Simulation summary

With r2SCAN, we obtain for Mo₂Pt₄NiSi₅ [Pm, no. 6] (-1% uniaxial deformation along [001]) an a-axis length of 5.490 Å, a lattice parameter b of 3.442 Å, a lattice parameter c of 9.283 Å, a mass density of 11.09 g/cm³, an avg. NN distance rNN of 2.424 Å and a distance from molybdenum to the closest atom in its first coordination shell of 2.474 Å.
Calculations on YAlO₃ [R32, no. 155] with r2SCAN yield an a-axis length of 5.348 Å, a lattice parameter c of 13.76 Å, a mass density of 4.792 g/cm³, an avg. NN distance rNN of 2.006 Å, a distance from yttrium to the closest atom in its first coordination shell of 2.140 Å and a d_max from Y to its first coordination shell of 2.396 Å. Experimentally, YAlO3 (orthorhombic, Pnma) has a density of 5.35 g/cm³ (single crystal, undoped).
With PBEsol, we obtain for Hf₂ZrTiN₄ [Cm, no. 8] (biaxially strained by +3% in the (010) plane) an a-axis length of 10.72 Å, a lattice parameter b of 3.086 Å, a lattice parameter c of 5.626 Å, a mass density of 10.01 g/cm³, an avg. NN distance rNN of 2.215 Å and a distance from hafnium to the closest atom in its first coordination shell of 2.206 Å.
Calculations on HgGeO₃ [R32, no. 155] (biaxially strained by -1% in the (0001) plane) with PBEsol yield an a-axis length of 5.449 Å, a lattice parameter c of 13.57 Å, a mass density of 9.175 g/cm³, an avg. NN distance rNN of 1.985 Å, a distance from mercury to the closest atom in its first coordination shell of 2.184 Å and a d_max from Hg to its first coordination shell of 2.184 Å.
Calculations on Ti₂Nb₃Mo₃ [Pmm2, no. 25] (biaxially strained by +2.4% in the (010) plane) with r2SCAN yield an a-axis length of 4.548 Å, a lattice parameter b of 4.501 Å, a lattice parameter c of 6.605 Å, a mass density of 8.135 g/cm³, an avg. NN distance rNN of 2.770 Å and a distance from niobium to the closest atom in its first coordination shell of 2.742 Å.
Calculations on GeSi5N8 [R-3m] (+0.75% biaxial strain in the (0001) plane) with PBEsol yield an a-axis length of 5.570 Å, a lattice parameter c of 13.58 Å, a mass density of 4.439 g/cm³, an avg. NN distance rNN of 1.826 Å, a distance from silicon to the closest atom in its first coordination shell of 1.789 Å and a d_max from Si to its first coordination shell of 1.918 Å.
With PBEsol, we obtain for Na₂NbNO₆ [R32, no. 155] an a-axis length of 5.570 Å, a lattice parameter c of 16.00 Å, a mass density of 2.883 g/cm³, an avg. NN distance rNN of 1.674 Å, a distance from sodium to the closest atom in its first coordination shell of 2.263 Å and a d_max from Na to its first coordination shell of 2.263 Å.
With PBEsol, we obtain for alpha-MoB (+2% uniaxial deformation along [110]) an a-axis length of 3.131 Å, a lattice parameter c of 16.80 Å, a mass density of 8.609 g/cm³, an avg. NN distance rNN of 2.085 Å, a distance from molybdenum to the closest atom in its first coordination shell of 2.296 Å and a d_max from Mo to its first coordination shell of 2.478 Å. Experiment gives unstrained MoB (tetragonal, I41/amd) a = 3.11, c = 16.95 Å. Experiment gives unstrained MoB (α, tetragonal, I41/amd) a density of 8.77 g/cm³.
With PBEsol, we obtain for Pt2Si [P-62m] (-2.4% biaxial strain in the (0001) plane) an a-axis length of 6.335 Å, a lattice parameter c of 3.681 Å, a mass density of 16.29 g/cm³, an avg. NN distance rNN of 2.390 Å, a distance from platinum to the closest atom in its first coordination shell of 2.338 Å and a d_max from Pt to its first coordination shell of 2.853 Å. Measurements on unstrained Pt2Si (hP9, P-62m) find a = 6.43 Å. Measurements on unstrained Pt2Si (β, Fe2P type, P-62m) find a density of 16.271 g/cm³ (X-ray density).
With PBEsol, we obtain for Nb5P6 [P63/mcm] an a-axis length of 6.008 Å, a lattice parameter c of 11.53 Å, a mass density of 5.993 g/cm³, an avg. NN distance rNN of 2.484 Å, a distance from niobium to the closest atom in its first coordination shell of 2.484 Å and a d_max from Nb to its first coordination shell of 2.576 Å.
With r2SCAN, we obtain for Ge₃N₄ [P31c, no. 159] an a-axis length of 8.223 Å, a lattice parameter c of 5.946 Å, a mass density of 5.225 g/cm³ and an avg. NN distance rNN of 1.834 Å. Measurements on Ge3N4 (P31c) find a = 8.196, c = 5.93 Å (α) and a density of 5.25 g/cm³ (α).
Calculations on Bi₂Se [P3̄m1, no. 164] with PBEsol yield an a-axis length of 4.168 Å, a lattice parameter c of 23.98 Å, a mass density of 9.149 g/cm³, an avg. NN distance rNN of 3.011 Å, a distance from selenium to the closest atom in its first coordination shell of 2.930 Å and a d_max from Se to its first coordination shell of 3.226 Å.